Calculated properties

Calculations on AgSbSe (space group Pnma, no. 62) (+1.6% uniaxial strain along [001], other dimensions held) with SG4 yield a calculated band gap of 0.00 eV.